DFT results

Compound, Space group, Case, Functional, Remark, Surface energy σ [J/m^2]
CaMgF4, C2/c, "(001)-oriented surface, 7.8 Å slab", r2SCAN meta-GGA, -, 0.73
PdPS, P213, "(001)-oriented surface, 8.7 Å slab", HSE06 hybrid DFT, doubtful: it includes the strain energy of another functional's geometry, 0.32
Rb4IrO4, I4/m, "(100)-oriented surface, 8.2 Å slab", DFT-LDA, not the ground state; doubtful: it includes the strain energy of another functional's geometry, 0.68
MgTe, Pmmn, "(010)-oriented surface, 14.0 Å slab", DFT (PBEsol), -, 0.26
ZrTiPdIn, P4mm, "(110)-oriented surface, 6.4 Å slab", r2SCAN meta-GGA, -, 1.40
TiV2Ir, Ama2, "(110)-oriented surface, 9.8 Å slab", r2SCAN meta-GGA, -, 3.06
Mn2FeAs, F-43m, "(110)-oriented surface, 8.0 Å slab", r2SCAN meta-GGA, doubtful: it includes the strain energy of another functional's geometry, 1.92
Mn3Ga2Al, Cmmm, "(100)-oriented surface, 7.6 Å slab", HSE06 hybrid DFT, doubtful: it includes the strain energy of another functional's geometry, 0.83
Ti2Ru5Al3, P2/m, "(110)-oriented surface, 5.5 Å slab", DFT (PBEsol), -, 2.99
SrSnS2, Pmn21, "(110)-oriented surface, 11.7 Å slab", WC, -, 0.87
Ni4Au2Sn7, C2/m, "(100)-oriented surface, 13.2 Å slab", DFT (PBEsol), -, 0.99
CaTaGe, P4/nmm, "(101)-oriented surface, 10.8 Å slab", r2SCAN+SOC, doubtful: it includes the strain energy of another functional's geometry, 1.74
La5Sn2Ge, Pbam, "(010)-oriented surface, 6.3 Å slab", vdW-DF2, doubtful: it includes the strain energy of another functional's geometry, 0.92
In3AsS3, Cm, "(010) surface, 10.1 Å film", DFT-LDA, doubtful: it includes the strain energy of another functional's geometry, 0.50
Pb2SnSeTe2, P3m1, "(11-20) surface, 6.7 Å film", MS0, doubtful: it includes the strain energy of another functional's geometry, 0.38
Sr2AgAl, P21/m, "(010)-oriented surface, 11.6 Å slab", PET-OMAD-S (machine-learned potential), -, 0.60
Mn5Rh, P-62m, "(10-10)-oriented surface, 15.1 Å slab", r2SCAN meta-GGA, doubtful: it includes the strain energy of another functional's geometry, 3.27
CsScCdCl6, P312, "(11-20) surface, 13.3 Å film", PET-OMat-S (machine-learned potential), -, 0.13
Ag9Cu, P4/m, "(110)-oriented surface, 9.0 Å slab", BEEF-vdW, doubtful: it includes the strain energy of another functional's geometry, 0.89
HfZrAsP, R3m, "(11-20) surface, 7.3 Å film", HSE06 hybrid DFT, doubtful: it includes the strain energy of another functional's geometry, 1.84
Cs5AuAs2, R-3m, "(11-20)-oriented surface, 15.3 Å slab", PET-OMat-S (machine-learned potential), -, 0.16
Mg2HgZnSe4, I-42m, "(100) surface, 11.9 Å film", r2SCAN meta-GGA, doubtful: it includes the strain energy of another functional's geometry, 0.83
Ba2AuN, R-3m, "(11-20)-oriented surface, 18.0 Å slab", WC, doubtful: it includes the strain energy of another functional's geometry, 0.69
HfZr2Ga2, P4/mbm, "(100)-oriented surface, 7.2 Å slab", DFT (PBEsol), -, 2.27